ωB97X-D3(BJ) gives the gas-phase reaction Ti(N(CH3)2)4 + SiH3NHSiH3 → Ti(N(SiH3)2)(N(CH3)2)3 + HN(CH3)2 (second reactant: a molecular model of an imide bridge; surface modeled: silicon nitride) an entropy change of the reaction at 298 K and 1 bar of -11.3 J/(mol K) and a zero-point energy correction to the reaction enthalpy of 6.8 kJ mol⁻¹.

ωB97X-D3(BJ) gives the homogeneous gas-phase protolytic reaction between Sc(OH)2Cl and H2O producing Sc(OH)3 and HCl (remark: a structure keeps a stray imaginary mode) an entropy change of the reaction at 298 K and 1 bar of -5.5 J/(mol K) and a zero-point energy correction to the reaction enthalpy of -9.5 kJ mol⁻¹.

ωB97X-D3(BJ) predicts that the gas-phase insertion RhCl(CO)2 + SiHCl → Rh(SiHCl2)(CO)2 (remark: an atom bridges the metal and another atom in the product) has an entropy change of the reaction at 298 K and 1 bar of -172.5 J/(mol K) and a zero-point energy correction to the reaction enthalpy of 9.8 kJ mol⁻¹.

ωB97X-D3(BJ) gives the bimolecular gas-phase insertion step GeH2 + BCl3 → BCl2GeH2Cl an entropy change of the reaction at 298 K and 1 bar of -139.4 J/(mol K) and a zero-point energy correction to the reaction enthalpy of 14.1 kJ mol⁻¹.

ωB97X-D3(BJ) predicts that the gas-phase reaction Zr(N(CH3)2)4 + SiH3NHSiH3 → Zr(N(SiH3)2)(N(CH3)2)3 + HN(CH3)2 (second reactant: a molecular model of an imide bridge; surface modeled: silicon nitride) has an entropy change of the reaction at 298 K and 1 bar of -13.9 J/(mol K).

ωB97X-D3(BJ) gives the reaction Ir(acac)(cod)(g) + SiH2Cl2(g) → Ir(SiHCl2)(cod)(g) + Hacac(g) (Hacac: acetylacetone (enol), acac: acetylacetonate, cod: 1,5-cyclooctadiene) (remark: an atom bridges the metal and another atom in the product) an entropy change of the reaction at 298 K and 1 bar of 33.3 J/(mol K) and a zero-point energy correction to the reaction enthalpy of 2.3 kJ mol⁻¹.

ωB97X-D3(BJ) gives the vapor-phase ligand metathesis of SiF4 with SiH2I2 giving SiF3I and SiH2FI an entropy change of the reaction at 298 K and 1 bar of 20.3 J/(mol K) and a zero-point energy correction to the reaction enthalpy of -0.5 kJ mol⁻¹.

ωB97X-D3(BJ) gives the gas-phase oxidative addition Rh(EtCp) + PH3 → RhH(EtCp)(PH2) an entropy change of the reaction at 298 K and 1 bar of -171.1 J/(mol K) and a zero-point energy correction to the reaction enthalpy of 9.2 kJ mol⁻¹.

ωB97X-D3(BJ) predicts that the gas-phase ligand exchange SiBr4 + AlI3 → SiBr3I + AlBrI2 has an entropy change of the reaction at 298 K and 1 bar of 21.1 J/(mol K) and a zero-point energy correction to the reaction enthalpy of -0.2 kJ mol⁻¹.

ωB97X-D3(BJ) gives the gas-phase ligand exchange SiH(N(CH3)2)3 + SiH2Cl2 → SiCl(N(CH3)2)3 + SiH3Cl an entropy change of the reaction at 298 K and 1 bar of 0.6 J/(mol K) and a zero-point energy correction to the reaction enthalpy of -1.0 kJ mol⁻¹.

ωB97X-D3(BJ) gives the bimolecular gas-phase insertion step SiHCl + AlH(CH3)2 → Al(SiH2Cl)(CH3)2 an entropy change of the reaction at 298 K and 1 bar of -156.5 J/(mol K) and a zero-point energy correction to the reaction enthalpy of 13.4 kJ mol⁻¹.

ωB97X-D3(BJ) predicts that the homogeneous gas-phase protolytic reaction between SiH2Cl2 and CH3C(O)OH producing SiH2ClOC(CH3)(O) and HCl has an entropy change of the reaction at 298 K and 1 bar of -20.9 J/(mol K) and a zero-point energy correction to the reaction enthalpy of -11.0 kJ mol⁻¹.

ωB97X-D3(BJ) predicts that the gas-phase ligand exchange InCp + Al(CH3)3 → In(CH3) + Al(CH3)2Cp has an entropy change of the reaction at 298 K and 1 bar of 1.6 J/(mol K).

ωB97X-D3(BJ) predicts that the gas-phase ligand transfer Hf(N(CH3)2)4 + SiCl4 -> Hf(N(CH3)2)3Cl + SiCl3N(CH3)2 has an entropy change of the reaction at 298 K and 1 bar of 15.3 J/(mol K) and a zero-point energy correction to the reaction enthalpy of 6.5 kJ mol⁻¹.

ωB97X-D3(BJ) predicts that the gas-phase ligand exchange GaF3 + Si(CH3)3(N(CH3)2) → Ga(N(CH3)2)F2 + SiF(CH3)3 has an entropy change of the reaction at 298 K and 1 bar of 2.7 J/(mol K) and a zero-point energy correction to the reaction enthalpy of 0.6 kJ mol⁻¹.

ωB97X-D3(BJ) predicts that the vapor-phase ligand metathesis of MoI4 with SiH2Cl2 giving MoHI3 and SiHCl2I has an entropy change of the reaction at 298 K and 1 bar of 29.8 J/(mol K) and a zero-point energy correction to the reaction enthalpy of -3.7 kJ mol⁻¹.

ωB97X-D3(BJ) predicts that the gas-phase insertion SnCl4 + SiHCl → Sn(SiHCl2)Cl3 has an entropy change of the reaction at 298 K and 1 bar of -150.4 J/(mol K) and a zero-point energy correction to the reaction enthalpy of 10.6 kJ mol⁻¹.

ωB97X-D3(BJ) gives the vapor-phase ligand metathesis of Hf(C2H5)F3 with Zn(C2H5)2 giving Hf(C2H5)2F2 and Zn(C2H5)F an entropy change of the reaction at 298 K and 1 bar of -0.6 J/(mol K) and a zero-point energy correction to the reaction enthalpy of -2.2 kJ mol⁻¹.

ωB97X-D3(BJ) gives the gas-phase oxidative addition NbCp(CO)3 + CH4 → NbH(CH3)Cp(CO)3 an entropy change of the reaction at 298 K and 1 bar of -141.4 J/(mol K) and a zero-point energy correction to the reaction enthalpy of -2.5 kJ mol⁻¹.

ωB97X-D3(BJ) predicts that the gas-phase ligand exchange WBr5 + AlI3 → WBr4I + AlBrI2 has an entropy change of the reaction at 298 K and 1 bar of 10.7 J/(mol K) and a zero-point energy correction to the reaction enthalpy of -0.3 kJ mol⁻¹.

ωB97X-D3(BJ) gives the gas-phase abstraction Ta(CH3)3Cl2 + CH3 → Ta(CH3)3Cl + CH3Cl an entropy change of the reaction at 298 K and 1 bar of 35.9 J/(mol K) and a zero-point energy correction to the reaction enthalpy of 10.6 kJ mol⁻¹.

ωB97X-D3(BJ) predicts that the gas-phase reaction Zr(N(CH3)2)4 + C6H5OH → Zr(OC6H5)(N(CH3)2)3 + HN(CH3)2 (second reactant: a molecular model of a phenolic hydroxyl; surface modeled: an oxidised carbon mask, or a resist) has an entropy change of the reaction at 298 K and 1 bar of -4.7 J/(mol K) and a zero-point energy correction to the reaction enthalpy of 3.9 kJ mol⁻¹.

ωB97X-D3(BJ) predicts that the vapor-phase ligand metathesis of RuHF4 with SiH4 giving RuH2F3 and SiH3F (remark: a species has a lower, rearranged form; a species is a high-lying doublet, not what would really form) has an entropy change of the reaction at 298 K and 1 bar of 22.9 J/(mol K) and a zero-point energy correction to the reaction enthalpy of 5.7 kJ mol⁻¹.

ωB97X-D3(BJ) predicts that the gas-phase addition W((CH3)3CN)2(N(CH3)2)2 + H2 → WH((CH3)3CNH)((CH3)3CN)(N(CH3)2)2 has an entropy change of the reaction at 298 K and 1 bar of -126.6 J/(mol K) and a zero-point energy correction to the reaction enthalpy of 26.5 kJ mol⁻¹.